Calculated properties

| Formula | Symmetry | Case | Method | Remark | Result |
|---|---|---|---|---|---|
| ordered Al0.5Ga0.5P | P4/mmm, no. 123 | - | DFT-PBE | - | D(E) averaged from about 0.4 eV below to about 0.4 eV above EF 0.409 states/eV per atom |
| ordered ZrS1.5Te0.5 | P3m1, no. 156 | Cl substitutional on S (site 1 of 3), 1 in every 12, with +3% equibiaxial strain parallel to (0001) in the ordered crystal's frame | DFT (LDA) | doubtful: the average over energy may be far from the value at the Fermi level itself, and can even change the other way | D(E) averaged from about 0.4 eV below to about 0.4 eV above EF 0.515 states/eV per atom |
| Ta5NbC2N4 | Imm2 | - | DFT-PBE | - | D(E) averaged from about 0.4 eV below to about 0.4 eV above EF 0.236 states/eV per atom; energy of mixing ΔE_mix (reference states: Ta3CN2 and Nb3CN2, both in space group Amm2) -5.131 meV/atom |
| rutile iridium oxide | - | Sn substitutional on Ir, 1/8 substitution | DFT-PBE | - | D(E) averaged from about 0.4 eV below to about 0.4 eV above EF 0.448 states/eV per atom |
| C49 titanium disilicide | - | Ga substitutional on Si (12-fold site), 25% Ga doping | DFT-PBE | - | D(E) averaged from about 0.4 eV below to about 0.4 eV above EF 0.343 states/eV per atom |
| ordered Ta0.5Nb0.5MoAl6 | Pmmm, no. 47 | neutral vacancy on the Al sublattice (site 1 of 6), supercell of 32 atoms | LAK | - | D(E) averaged from about 0.4 eV below to about 0.4 eV above EF 0.154 states/eV per atom |
| AuCuSn2 | R3, no. 146 | neutral vacancy on the Cu sublattice (site 3 of 3), supercell of 24 atoms | DFT-PBE | - | D(E) averaged from about 0.4 eV below to about 0.4 eV above EF 0.381 states/eV per atom |
| Ni2B (dinickel boride) | I4/mcm, no. 140 | - | WC | - | D(E) averaged from about 0.4 eV below to about 0.4 eV above EF 0.666 states/eV per atom |
| C15 NbCr2 | Fd-3m | Ti substituting for Cr, 1 in 16 | DFT (LDA) | - | D(E) averaged from about 0.4 eV below to about 0.4 eV above EF 0.968 states/eV per atom |
| ordered Hf0.5Ti0.5GeSi | F222, no. 22 | - | DFT-PBE | - | D(E) averaged from about 0.4 eV below to about 0.4 eV above EF 0.350 states/eV per atom; G_VRH 90.78 GPa; Young's modulus (Voigt–Reuss–Hill average) 218.5 GPa |
| delta′-dititanium nitride | - | Cl substitutional on N, 1/10 substitution | DFT-PBEsol | - | D(E) averaged from about 0.4 eV below to about 0.4 eV above EF 0.521 states/eV per atom |
| YCBr | - | sheet | revPBE | - | D(E) averaged from about 0.4 eV below to about 0.4 eV above EF 0.232 states/eV per atom |
| B8N7P | Pm, no. 6 | Si substitutional on B (site 6 of 8), 6.25% Si doping | DFT-PBEsol | - | D(E) averaged from about 0.4 eV below to about 0.4 eV above EF 0.055 states/eV per atom |
| Ta (tantalum) | Im-3m, no. 229 | - | optB88-vdW | - | D(E) averaged from about 0.4 eV below to about 0.4 eV above EF 1.326 states/eV per atom |
| Ir3In | Pm-3m, no. 221 | - | DFT-PBEsol | - | D(E) averaged from about 0.4 eV below to about 0.4 eV above EF 0.989 states/eV per atom |
| Ta2WTiSi4 | Pmm2, no. 25 | neutral vacancy on the Ta sublattice (next to 6 Si, 2 Ta and 4 W), supercell of 32 atoms | DFT (LDA) | - | D(E) averaged from about 0.4 eV below to about 0.4 eV above EF 0.576 states/eV per atom |
| Nb3Ir | Pm-3n | Pd substituting for Ir, 1 in 8 | DFT-PBEsol | - | D(E) averaged from about 0.4 eV below to about 0.4 eV above EF 0.794 states/eV per atom |
| NbW3S8 | Pmm2, no. 25 | neutral vacancy on the W sublattice (site 2 of 3), supercell of 24 atoms | GFN1-xTB (tight binding) | - | D(E) averaged from about 0.4 eV below to about 0.4 eV above EF 0.526 states/eV per atom |
| PtPdSi2 | Pmn2_1, no. 31 | Ge substitutional on Si (site 1 of 2), 1/16 substitution | DFT (LDA) | - | D(E) averaged from about 0.4 eV below to about 0.4 eV above EF 0.268 states/eV per atom |
| BaAl4 | I4/mmm, no. 139 | Si substitutional on Al (4-fold site), 3.12% Si doping | DFT-PBEsol | - | D(E) averaged from about 0.4 eV below to about 0.4 eV above EF 0.298 states/eV per atom |
| TaN | P63/mmc | S substituting for N, 25% S | DFT-PBE | - | D(E) averaged from about 0.4 eV below to about 0.4 eV above EF 0.333 states/eV per atom |
| LiPt2Sn | P63/mmc | In substituting for Li, 1 in 8 | DFT-PBEsol | - | D(E) averaged from about 0.4 eV below to about 0.4 eV above EF 0.440 states/eV per atom |
| hexagonal Laves phase CaMg2 | - | Zr substitutional on Ca, 1/12 substitution | DFT-r2SCAN | - | D(E) averaged from about 0.4 eV below to about 0.4 eV above EF 0.652 states/eV per atom |
| ordered Hf0.5Zr0.5C | R-3m, no. 166 | neutral antisite Zr on the Hf sublattice, supercell of 28 atoms | optB86b-vdW | - | D(E) averaged from about 0.4 eV below to about 0.4 eV above EF 0.157 states/eV per atom |
| HfZrTi4N6 | C2/m, no. 12 | - | DFT-r2SCAN | - | D(E) averaged from about 0.4 eV below to about 0.4 eV above EF 0.376 states/eV per atom |
| ordered Hf0.5Zr0.5Mn2 | P6_3mc, no. 186 | - | DFT-PBEsol | - | D(E) averaged from about 0.4 eV below to about 0.4 eV above EF 1.253 states/eV per atom; degree of spin polarisation around EF 12.89 %; max. atomic spin moment ms 0.780 Bohr magnetons; energy of mixing ΔE_mix (reference states: ZrMn2 and HfMn2, both in space group P63/mmc) 0.636 meV/atom |
| Ge2Sn | P3m1 | - | DFT-PBE | doubtful | D(E) averaged from about 0.4 eV below to about 0.4 eV above EF 0.096 states/eV per atom |
| MnFeRh2 | Fm-3m, no. 225 | - | DFT-PBEsol | doubtful | D(E) averaged from about 0.4 eV below to about 0.4 eV above EF 0.978 states/eV per atom; max. atomic spin moment ms 3.546 Bohr magnetons; energy of mixing ΔE_mix (reference states: FeRh and MnRh, both in space group Pm-3m) 15.72 meV/atom |
| AuCu3-type ScIn3 | Pm-3m | neutral O interstitial, 32-atom cell | DFT-r2SCAN | - | D(E) averaged from about 0.4 eV below to about 0.4 eV above EF 0.406 states/eV per atom |
| hcp Al | P63/mmc | (10-10) surface, 19.7 Å film | PW91 | - | D(E) averaged from about 0.4 eV below to about 0.4 eV above EF 0.421 states/eV per atom |
| Rh5PtB6 | R32 | - | DFT-PBE | - | D(E) averaged from about 0.4 eV below to about 0.4 eV above EF 0.230 states/eV per atom |
| Cr2AlB2 | Cmmm, no. 65 | Cd substitutional on Al, 1 in every 5, with +1% equibiaxial strain parallel to (100) in the ordered crystal's frame | DFT-PBE | - | D(E) averaged from about 0.4 eV below to about 0.4 eV above EF 0.594 states/eV per atom |